Formula	Symmetry	Functional	Highest O NQR frequency [MHz]
CaRh2O4	Fd-3m	r2SCAN meta-GGA	1.05